Calculated properties

Crystal; Symmetry; Case; Functional; Remark; Result
intermetallic MgLaNiAl(110); Cmc21; d_slab = 11.9 Å; PBEsol; -; work function 4.03 eV
Ga3Al2N2P3; Cm; neutral gallium monovacancy (site 1 of 3), 30-atom supercell; r²SCAN; -; largest shift of a host atom 0.539 Å
vanadium tungsten tantalum carbide VWTaC3; P3m1; -; PBEsol; -; bulk modulus 347 GPa
titanium tungsten nitride Ti4WN5; Fmmm; -; r²SCAN; doubtful: the k-mesh, or the interpolation on it, may be too coarse; "lattice constant a 4.266 Å; lattice constant b 4.261 Å"
La4SbSe2S; Fmmm; -; PET-MAD-S 1.6 (machine-learned potential); -; "shear modulus (Hill average) 32.89 GPa; Young's modulus (Hill average) 84.53 GPa; highest zone-centre vibration of the computed cell 207.9 cm⁻¹; energy of mixing from La4SbSe3 and La4SbS3 in the Pmmm structure 10.49 meV/atom; Poisson's ratio (Hill average) 0.285; longitudinal speed of sound in a polycrystal 4.216 km/s"
intermetallic AuCuSn2; P-1; arsenic substituting for tin (site 3 of 3), 1 out of 12; HSE06; -; density of states within about 0.4 eV of the Fermi level 0.322 states/eV per atom
intermetallic PtPd3Ag2(001); P21/m; d_slab = 8.4 Å; vdW-DF-C09; doubtful: it includes the strain energy of another functional's geometry; surface energy 1.89 J/m2
intermetallic TiPt2Cu(110); P4/mmm; d_slab = 4.6 Å; EAM (force field); -; surface energy 1.82 J/m2